Cs2Sn2Se5 [C2/c, #15] | r2SCAN+rVV10 | enthalpy of formation: -0.9 eV/atom
Na3La2TiS6 [C2/m] | r2SCAN meta-GGA | m*_DOS (electrons): 3.8 m₀ | effective density of states in the conduction band at 300 K: 1.9e+20 cm⁻³ | separation between the lowest conduction band and the next one of the same spin: 0.02 eV | hole effective mass mh*: 15 m₀ | mdh*: 15 m₀ | Nv at 300 K: 1.5e+21 cm⁻³
CaLa3Zn4 [P4/mmm, #123] | r2SCAN meta-GGA | net spin moment: 0.0 μB per atom
BaAgAl2 [Cmcm, #63] | r2SCAN meta-GGA | G: 24.0 GPa | elastic modulus (E): 61.2 GPa | lateral contraction ratio ν: 0.28 | ρ: 4.76 g/cc | incompressibility K: 44.8 GPa | universal anisotropy index A^U: 0.78
AgZn2GaSe4 [Pm] | r2SCAN meta-GGA | absorptive part of the interband relative permittivity at 0.5 eV: 0.89 | absorptive part of the interband relative permittivity at 0.75 eV: 0.71 | absorptive part of the interband relative permittivity at 1 eV: 0.64 | absorptive part of the interband relative permittivity at 1.25 eV: 0.76 | absorptive part of the interband relative permittivity at 1.5 eV: 0.78 | absorptive part of the interband relative permittivity at 2 eV: 0.85
Ba8Au2In3 [Cmmm, #65] | r2SCAN meta-GGA | absorptive part of the interband relative permittivity at 0.5 eV: 53 | absorptive part of the interband relative permittivity at 0.75 eV: 35 | absorptive part of the interband relative permittivity at 1 eV: 22 | absorptive part of the interband relative permittivity at 1.25 eV: 17 | absorptive part of the interband relative permittivity at 1.5 eV: 16 | absorptive part of the interband relative permittivity at 2 eV: 12
C4H18Cl2CuN10O2 [P-1] | r2SCAN+rVV10 | per-atom electron population of the occupied Cu(3d) states: 9.3 | normalized first moment of the occupied Cu 3d projected density of states about the VBM: -2.56 eV | per-atom electron population of the occupied C(2p) states: 1.7 | normalized first moment of the occupied C 2p projected density of states about the VBM: -7.15 eV | per-atom electron population of the occupied O(2p) states: 5.0 | normalized first moment of the occupied O 2p projected density of states about the VBM: -5.05 eV
GdCuS2 [P21/c, #14] | r2SCAN meta-GGA | bulk/shear modulus ratio: 1.90 | speed of longitudinal sound waves: 4.80 km s⁻¹ | transverse acoustic velocity: 2.67 km s⁻¹ | vm: 2.97 km s⁻¹ | θ_Debye: 332 K | amorphous limit of the lattice thermal conductivity: 0.79 W/mK
BaLaBi2S6 [P21/c, #14] | r2SCAN+rVV10 | second-order elastic constant C44: 27.4 GPa | second-order elastic constant C55: 43.1 GPa | second-order elastic constant C66: 25.6 GPa | second-order elastic constant C15: -0.6 GPa | second-order elastic constant C25: 1.5 GPa | second-order elastic constant C35: 1.5 GPa
ScTi5 [C2/c, #15] | r2SCAN meta-GGA | Fermi-level DOS projected onto Sc 3d orbitals (per eV per Sc atom): 0.73 | Fermi-level DOS projected onto Ti 3d orbitals (per eV per Ti atom): 0.65
C10H14N2O2S [P-1, #2] | r2SCAN+rVV10 | energy above hull (E_hull): 225 meV/atom | cohesion energy: 4.58 eV/atom | ρ: 1.37 g/cc
FrAsH [C2/m, #12] | r2SCAN+rVV10 | Vzz at the Fr nucleus: 14.7 ×10²¹ V/m² | EFG asymmetry (Fr): 0.38 | Vzz at the As nucleus: -34.7 ×10²¹ V/m² | EFG asymmetry (As): 0.35 | magnitude of e²qQ/h at the As site: 261 MHz | highest ν_NQR(As): 133 MHz